First-principles data

| Compound | Space group | System | Functional | Result |
|---|---|---|---|---|
| Ag4SnTe4 | I-42m | - | GGA-PBEsol | near-Fermi-level density of states (DOS, window half-width ≈ 0.2 eV) 0.462 states/eV per atom |
| AuIn2SnBi | P3m1 | - | r2SCAN meta-GGA | near-Fermi-level density of states (DOS, window half-width ≈ 0.2 eV) 0.461 states/eV per atom |
| Co2Cu7 | P-31m | on the lattice of Co2Pt7 | DFT-LDA | near-Fermi-level density of states (DOS, window half-width ≈ 0.2 eV) 0.708 states/eV per atom; spin polarization near the Fermi level -50.86 %; highest spin moment of any atom 1.779 μ_B |
| Ta2SnS4Se2 | P3m1 | - | rev-vdW-DF2 | near-Fermi-level density of states (DOS, window half-width ≈ 0.2 eV) 0.779 states/eV per atom |